Q: What does r²SCAN+rVV10 give for BiSbAs2 (space group Pm)?
A: The elastic tensor component C<sub>46</sub> is 11.7 GPa.

Task: estimate the r²SCAN result for VSi (space group P2<sub>1</sub>3).
Answer: elastic tensor component C<sub>11</sub> 317 GPa, elastic tensor component C<sub>12</sub> 126 GPa and elastic tensor component C<sub>44</sub> 79.3 GPa